First-principles data

Formula & Space group & System & Functional & Computed band gap E_g [eV] \\
\hline
ordered ZnZr0.5Ti0.5SnO5 & Cm & - & r2SCANh & 4.07 \\
ordered InSe0.75S0.25 & - & atomically thin sheet & PBE0@PBE & 2.96 \\
CrSb3S8 & R-3m & - & rVV10 & 0.00 \\
Cd5SSe4 & I-4m2 & - & HISS & 1.96 \\